First-principles data

Al5Ga3P4As4 [Cm]; DFT-LDA; m_h* (harmonic average over directions): 0.286 mₑ